Calculated properties

When triclinic V₆Fe₄Mg₃O₂₄ [P1̄, triclinic] is calculated with r2SCANh, the calculated direct band gap is 3.27 eV, the density is 3.59 g/cc and the formation energy with respect to competing phases is 3 meV per atom. When monoclinic KNdC₂O₆ [Pc, monoclinic] is calculated with DFT-HSE06 (remark: 4f levels left out), the calculated direct band gap is 6.48 eV and the calculated E_g (with SOC) is 6.29 eV. We ran DFT-HSE06 on Ca3MoO6 [P21/c] and found that its calculated direct band gap is 4.12 eV, its calculated E_g (with SOC) is 3.89 eV, its density is 4.06 g/cc and its formation energy with respect to competing phases is 21 meV per atom. When hexagonal Nb₂Cs₃Cl₉ [P6₃/mmc, hexagonal] is calculated with DFT-HSE06, the calculated direct band gap is 1.32 eV.